Simulation summary

transition-state theory on HSE06-D3(BJ)//r²SCAN+rVV10 predicts that the reaction [C5H7O2]* + Ru(PhEt)(Et-chd) → [C5H7O2]Ru(PhEt)* + Et-chd (Ru(PhEt)(Et-chd) = (1-ethyl-1,4-cyclohexadiene)(ethylbenzene)ruthenium) at a full inhibitor layer of acetylacetone (enol) (bound by Hacac + NH2* → C5H7O2* + NH3; 3.4 per nm²) on NH2/NH-terminated amorphous Si3N4 (4.3 NH2/nm², 4.3 NH/nm²) (cell footprint 1.16 nm², gas pressure set to 10 Pa) (remark: not checked against measurements; crowded by its periodic images; from a constrained structure, not a true saddle; its edge-sharing tetrahedra may be unusually reactive; one patch of a glass that a learned potential made; the products lie above the transition state; the slab has a lower form; with estimated vibrations) has a log10(r_net / s⁻¹) per site at 150 °C, competing reactions neglected of -26.0, a log10(r_net / s⁻¹) per site at 250 °C, competing reactions neglected of -21.0 and a log10(r_net / s⁻¹) per site at 350 °C, competing reactions neglected of -17.6.

transition-state theory on r²SCAN+rVV10 predicts that the reaction CoCp2 → Co(C5H5)* + C5H5* (CoCp2 = bis(cyclopentadienyl)cobalt) at a full inhibitor layer of (dimethylamino)trimethylsilane (bound by SiMe3(NMe2) → SiC5H14N* + ½ H2; 2.0 per nm²), less one molecule per cell, on bare Co(0001) (1.47 nm² cell, gas at 10 Pa) (remark: not checked against measurements; from a constrained structure, not a true saddle; the inhibitors move aside, over an unknown barrier; with estimated vibrations) has a log10(r_net / s⁻¹) per site at 150 °C, competing reactions neglected of -2.6, a log10(r_net / s⁻¹) per site at 250 °C, competing reactions neglected of -2.1 and a log10(r_net / s⁻¹) per site at 350 °C, competing reactions neglected of -2.0.

transition-state theory on ωB97M-V//r²SCAN+rVV10 gives the reaction O-H* + Zr(NMe2)4 → O-Zr(NMe2)3* + HNMe2 (Zr(NMe2)4 = tetrakis(dimethylamido)zirconium) at a full inhibitor layer of (dimethylamino)trimethylsilane (bound by SiMe3(NMe2) + H* → SiC3H9* + C2H7N; 3.0 per nm²) on m-ZrO2(-111) hydroxylated with 4.5 bridging OH nm⁻² (cell footprint 1.33 nm², gas pressure set to 10 Pa) (remark: not checked against measurements; a higher saddle may lie on the way; no saddle was found; the products lie above the transition state; with estimated vibrations) a log10(r_net / s⁻¹) per site at 150 °C, competing reactions neglected of -38.9, a log10(r_net / s⁻¹) per site at 250 °C, competing reactions neglected of -32.9 and a log10(r_net / s⁻¹) per site at 350 °C, competing reactions neglected of -28.8.

transition-state theory on r²SCAN+rVV10 gives the reaction MoO2Cl2 → MoO2Cl* + Cl* at a full inhibitor layer of acetylacetone (enol) (bound by Hacac → C5H7O2* + ½ H2; 2.7 per nm²) on W (110), bare (cell footprint 1.48 nm², gas pressure set to 10 Pa) (remark: not checked against measurements; from a constrained structure, not a true saddle; the top may be a constrained point on the way into the layer; with estimated vibrations) a log10(r_net / s⁻¹) per site at 250 °C, competing reactions neglected of -2.2, a log10(r_net / s⁻¹) per site at 400 °C, competing reactions neglected of -1.8 and a log10(r_net / s⁻¹) per site at 550 °C, competing reactions neglected of -1.5.